Computed values

MgLaPS in R-3m | r2SCAN | E_f -1.65 eV per atom